DFT results

- surface reaction SiH2I2(ads) → SiH2I(ads) + I(ads) on CoSi(100) (Co/Si termination, Co precoverage 20.5 nm⁻²), slab area 1.17 × 10⁻¹⁴ cm² per cell: harmonic transition-state theory on r2SCAN+rVV10//rev-vdW-DF2 (remark: the same calculation in rev-vdW-DF2 missed its lab check on clean surfaces' barriers; the energy of spin polarization is rev-vdW-DF2's; the slab's lower magnetic state isn't used; further bonds break past the saddle) reactive sticking coefficient at 300 °C (log10) 0.0
- reaction Rh(EtCp)(cod)* → Rh(cyclo[C(CHCH3)CHCHCHCH])(cod)* + H* on Rh(111) precovered with 5.7 NH per nm², 1.57 nm² cell, cod: 1,5-cyclooctadiene: harmonic transition-state theory on optB88-vdW//rev-vdW-DF2 (remark: the same calculation in rev-vdW-DF2 missed its lab check on clean surfaces' barriers; any barrier to entering the layer is left out; may be too fast, as any rise to the separated fragments isn't counted) log₁₀ of the reaction probability per gas-surface collision at 300 °C, without blocking by the layer -5.9